{"formula": "RaScBO₃F₂", "sg": "P-62c", "case": "(0001) surface", "xc": "r²SCAN", "surface energy per unit area [J/m²]": 0.61}
{"formula": "K2InSb", "sg": "Cmcm", "case": "(111) surface", "xc": "r²SCAN", "remark": "perhaps lowered by a distortion", "surface energy per unit area [J/m²]": 0.05}
{"formula": "FePO4", "sg": "Imma", "case": "(011) surface", "xc": "r²SCAN+U", "surface energy per unit area [J/m²]": 0.83}
{"formula": "Sr4Cu2O7", "sg": "Cmmm", "case": "(110) surface", "xc": "r²SCAN+rVV10", "surface energy per unit area [J/m²]": 0.66}
{"formula": "MnNiO₂F₂", "sg": "P2/c", "case": "(120) surface", "xc": "r²SCAN+U", "surface energy per unit area [J/m²]": 0.89}
{"formula": "Ca2Sb2O7", "sg": "Imma", "case": "(011) surface", "xc": "r²SCAN+rVV10", "remark": "may be polar", "surface energy per unit area [J/m²]": 1.85}
{"formula": "Dy₂SrO₄", "sg": "Fd-3m", "case": "(311) surface", "xc": "r²SCAN", "surface energy per unit area [J/m²]": 1.24}
{"formula": "PrAgAl2", "sg": "R-3m", "case": "(11-20) surface", "xc": "r²SCAN", "surface energy per unit area [J/m²]": 1.20}